Simulation summary

When PtTiSe4 (P2/m, no. 10) is calculated with r²SCAN+rVV10, the E_exf is 21.4 meV/Å^2, the E_exf per atom is 79 meV per atom and the monolayer E_vac − E_VBM is 5.33 eV. When Ni2VTe2Se (P2_1/m, no. 11) is calculated with r²SCAN+rVV10, the E_exf is 20.3 meV/Å^2, the E_exf per atom is 64 meV per atom, the E_exf (lower-energy stacking) is 21.1 meV/Å^2, the monolayer density of states at the Fermi level is 0.34 per eV per atom and the single-layer work function Φ is 4.87 eV.